Calculated properties

formula  space group  functional  isochoric specific heat at 298 K [J/(g K)]
BaNb2O6  Pbam  DFT (r2SCAN)  0.416
Sn2TeAt2  R-3m, no. 166  r²SCAN+rVV10  0.157
MgHgTe2  P3m1, no. 156  r²SCAN+rVV10  0.200
CuGaTeS  I212121, no. 24  DFT (r2SCAN)  0.319
BaHfN2  P4/nmm  DFT (r2SCAN)  0.239
half-Heusler ScRhTe  -  DFT (r2SCAN)  0.256
Cu2MgSiSe3S  Cm, no. 8  DFT (r2SCAN)  0.405
SrSn3S4  Pm, no. 6  r²SCAN+rVV10  0.331